DFT results

crystal	space group	method	elongation of the Wulff shape	flatness of the minimum-surface-energy crystal shape	average surface energy of the equilibrium crystal shape [J/m2]	nanoparticle formation energy (size 5 nm) [eV per atom]	sphericity (Wulff construction)
cubic ordered Mg<sub>0.75</sub>Hg<sub>0.25</sub>S	P-43m	r2SCAN+rVV10	1	1	0.68	-1.149	0.92